DFT results

Q: What does DFT (r2SCAN) give for the metal atom (of those within 4 Å) whose 1s level changes most at an O vacancy (charge +2) in amorphous Ga-Zn oxide (Ga:Zn = 1:1) (remark: such values missed their lab check; a learned potential made the glass; some sites include a lasting rearrangement of the glass)?
A: The ⁷¹Ga QCC magnitude (C_Q), avg. of 9 sites where the metal is Ga is 36.1 MHz, the lower end of the range of unsigned ⁷¹Ga quadrupole couplings C_Q at 9 such gallium sites is 17.3 MHz, the maximum absolute ⁷¹Ga quadrupolar coupling constant C_Q among 9 sites where that atom is Ga is 61.0 MHz and the 1σ scatter in the magnitude of C_Q(⁷¹Ga) over 9 sites occupied by Ga is 18.0 MHz.